compound  system  method  remark  a_iso(¹¹⁹Sn) [MHz]  axial component b of the tin-119 hyperfine tensor (A∥ = A_iso + 2b) [MHz]
rutile tin dioxide  yttrium substituting for tin (YSn), charge 0, spin 1/2, about Cs symmetry, nucleus: Sn with 6 O at 2.06 to 2.08 Å, 4.74 Å from the atom with the most spin, mean of 2 alike  PBEsol on HSE06 geometries  the isotropic part lacks core polarization  27.8  -0.22